Simulation summary

tetragonal CaTiO3 (space group I4/mcm, No. 140), +2.25% uniaxial strain along [100] by rigid-ion Morse (force field) => energy relative to the unstrained structure 4.162 meV/atom, uniaxial stress (+ tensile, − compressive) 5.217 GPa
InN, +2.4% uniaxial strain along [0001] by PBEsol+D3(BJ) => energy relative to the unstrained structure 4.688 meV/atom, uniaxial stress (+ tensile, − compressive) 4.348 GPa